Simulation summary

Within r2SCAN+rVV10, CaLaY2Te4 (No. 10) is found to have a DOS at the Fermi level of 0.51 per eV per atom.
Within r²SCAN, Fe2Rh5Al (No. 55) is found to have a ΔH_f of -0.37 eV per atom.
ordered Mg0.5Hg0.5SiAs2 (No. 82) was studied in r²SCAN, where its electron effective mass m_n* (density of states) equals 0.11 mₑ, its 300 K effective density of conduction-band states N_C equals 9.5e+17 cm⁻³, its CB1–CB2 separation equals 0.52 eV, its valence-band hole effective mass equals 0.50 mₑ, its valence-band density-of-states effective mass equals 0.64 mₑ and its 300 K effective density of valence-band states N_V equals 1.3e+19 cm⁻³.
Within r2SCAN+rVV10, ZrGeTe3Se (Cmc21) is found to have a CBM effective mass of 0.35 mₑ.